| formula | system | functional | remark | band position (harmonic approximation) [cm⁻¹] | harmonic frequency with H replaced by D [cm⁻¹] |
|---|---|---|---|---|---|
| α-cristobalite SiO2(101) with 4.9 single silanols per nm² | band of the Si-O stretch of O bonded to Hf and Si (one mode per cell) at the reacting site after the step Hf-O-H* + Ti(OMe)4 → Hf-O-Ti(OMe)3* + MeOH (earlier: HfCl4 binds at O-H and loses Cl as HCl, then H2O replaces the grafted group's Cl with OH, releasing HCl (three times)), 1.6 nm² cell | r²SCAN+rVV10 | such values missed their lab check in r2SCAN+rVV10; the product may have lower forms | 1045 | 1048 |